First-principles data

[HSE06 (partly with r²SCAN force constants) + T-matrix and Boltzmann transport] 3C-SiC [F-43m], Sn on C's site, charge +3, 3 unpaired electrons, no free-carrier scattering, 1e20 defects/cm³ (remark: the same calculation in r2SCAN missed its lab check on dopants that give free carriers; the defect's scattering is probably a little low; leaves out scattering by the defect's spin or reorientation; may not be converged in the phonon mesh; from a small supercell, whose images affect the defect strongly): drop in κ_lat at T = 300 K = 67 %, defect-induced thermal resistivity at 300 K = 3.8 m K/kW